1. amorphous InGaZnO4, O atom (of a hydroxyl; neighbours Zn at 2.00 Å (which has 4 O), In at 2.17 Å (3 O); H at 0.976 Å; 0.98 Å from the defect) at interstitial H (charge -1; as a hydroxyl; nearest metals In at 2.6 Å, Zn at 2.6 Å, Ga at 2.7 Å, Ga at 2.8 Å and In at 3.0 Å): LAK ΔSCF on r²SCAN geometries (remark: a learned potential made the glass; metals trap two of the electrons, and in HSE06 such forms are almost never as stable as charge +1; includes a lasting rearrangement of the glass; without the cell's charged background, about 0.2 eV higher per unit of positive charge) O 1s XPS binding energy shift vs. the mean over O atoms in the defect-free film 0.42 eV